First-principles data

InLiP (P-3m1, #164)
functional: GGA-PBEsol
volume: 20.6 Å3/atom